Computed values

At the DFT (r2SCAN) level, neutral V_Mg (site 1 of 2) in Mg2CdHgTe4 (space group No. 6) (supercell of 32 atoms) (remark: doubtful: the moment doesn't fit the electron count, so bands are partly filled on this k-mesh) shows a calculated largest energy gap near the Fermi level of 1.073 eV and a calculated energy of the lowest unoccupied state relative to the highest occupied state of 0.000 eV. At the HSE06+D3(BJ)-ATM level, BiSb3SeTe5 (space group No. 8) shows a calculated largest energy gap near the Fermi level of 0.362 eV and a calculated energy of the lowest unoccupied state relative to the highest occupied state of 0.362 eV.